First-principles data

crystal & space group & method & result \\
\hline
LaPtP & P$\bar{6}$m2 & DFT (r2SCAN) & interband imaginary permittivity ε″ at 3 eV 12; interband imaginary permittivity ε″ at 5 eV 9.0 \\
Sr$_3$Rh$_3$Sn & Cmcm & DFT (r2SCAN) & interband imaginary permittivity ε″ at 0.5 eV 36; interband imaginary permittivity ε″ at 0.75 eV 30; interband imaginary permittivity ε″ at 1 eV 25; interband imaginary permittivity ε″ at 1.25 eV 21; interband imaginary permittivity ε″ at 1.5 eV 20; interband imaginary permittivity ε″ at 2 eV 17 \\
Hf2Pd3Pt3 & Pmmm & DFT (r2SCAN) & interband imaginary permittivity ε″ at 3 eV 30; interband imaginary permittivity ε″ at 5 eV 9.6 \\
Y$_4$MgRu$_2$Zn & R$\bar{3}$m & DFT (r2SCAN) & interband imaginary permittivity ε″ at 0.5 eV 61; interband imaginary permittivity ε″ at 0.75 eV 38; interband imaginary permittivity ε″ at 1 eV 18; interband imaginary permittivity ε″ at 1.25 eV 18; interband imaginary permittivity ε″ at 1.5 eV 16; interband imaginary permittivity ε″ at 2 eV 14 \\
Li2PdAl & F-43m & DFT (r2SCAN) & interband imaginary permittivity ε″ at 0.5 eV 50; interband imaginary permittivity ε″ at 0.75 eV 27; interband imaginary permittivity ε″ at 1 eV 24; interband imaginary permittivity ε″ at 1.25 eV 13; interband imaginary permittivity ε″ at 1.5 eV 6.2; interband imaginary permittivity ε″ at 2 eV 3.6 \\
MgHfZr2N & P4/mmm & DFT (r2SCAN) & interband imaginary permittivity ε″ at 0.5 eV 25; interband imaginary permittivity ε″ at 0.75 eV 29; interband imaginary permittivity ε″ at 1 eV 29; interband imaginary permittivity ε″ at 1.25 eV 23; interband imaginary permittivity ε″ at 1.5 eV 19; interband imaginary permittivity ε″ at 2 eV 17 \\
Cu$_3$Au$_{12}$Al & P4/mmm & DFT (r2SCAN) & interband imaginary permittivity ε″ at 0.5 eV 116; interband imaginary permittivity ε″ at 0.75 eV 44; interband imaginary permittivity ε″ at 1 eV 19; interband imaginary permittivity ε″ at 1.25 eV 10; interband imaginary permittivity ε″ at 1.5 eV 5.9; interband imaginary permittivity ε″ at 2 eV 4.4 \\
ScCu$_3$Si$_2$ & Immm & DFT (r2SCAN) & interband imaginary permittivity ε″ at 3 eV 16; interband imaginary permittivity ε″ at 5 eV 9.2 \\
BaMg$_{12}$ & I4/mmm & DFT (r2SCAN) & interband imaginary permittivity ε″ at 3 eV 4.1; interband imaginary permittivity ε″ at 5 eV 0.86 \\
Pa$_6$P$_2$Te$_3$S & C2/m & r2SCAN+rVV10 & interband imaginary permittivity ε″ at 0.5 eV 70; interband imaginary permittivity ε″ at 0.75 eV 39; interband imaginary permittivity ε″ at 1 eV 20; interband imaginary permittivity ε″ at 1.25 eV 16; interband imaginary permittivity ε″ at 1.5 eV 14; interband imaginary permittivity ε″ at 2 eV 9.3 \\
Zr$_3$Rh$_2$PdZnIn$_2$ & Amm2 & DFT (r2SCAN) & interband imaginary permittivity ε″ at 3 eV 15; interband imaginary permittivity ε″ at 5 eV 9.8 \\
CuAu$_6$Ga$_2$ & C2/m & DFT (r2SCAN) & interband imaginary permittivity ε″ at 0.5 eV 102; interband imaginary permittivity ε″ at 0.75 eV 54; interband imaginary permittivity ε″ at 1 eV 31; interband imaginary permittivity ε″ at 1.25 eV 22; interband imaginary permittivity ε″ at 1.5 eV 17; interband imaginary permittivity ε″ at 2 eV 12 \\
Ca4Ag2Sn & R-3m & DFT (r2SCAN) & interband imaginary permittivity ε″ at 0.5 eV 37; interband imaginary permittivity ε″ at 0.75 eV 31; interband imaginary permittivity ε″ at 1 eV 30; interband imaginary permittivity ε″ at 1.25 eV 31; interband imaginary permittivity ε″ at 1.5 eV 21; interband imaginary permittivity ε″ at 2 eV 15 \\
rock-salt ScS & Fm$\bar{3}$m & DFT (r2SCAN) & interband imaginary permittivity ε″ at 3 eV 0.49; interband imaginary permittivity ε″ at 5 eV 4.5 \\
NbWMo2 & P4/mmm & DFT (r2SCAN) & interband imaginary permittivity ε″ at 0.5 eV 20; interband imaginary permittivity ε″ at 0.75 eV 20; interband imaginary permittivity ε″ at 1 eV 30; interband imaginary permittivity ε″ at 1.25 eV 35; interband imaginary permittivity ε″ at 1.5 eV 34; interband imaginary permittivity ε″ at 2 eV 22 \\
MnFe2Pt & I4/mmm & DFT (r2SCAN) & interband imaginary permittivity ε″ at 3 eV 20; interband imaginary permittivity ε″ at 5 eV 6.6 \\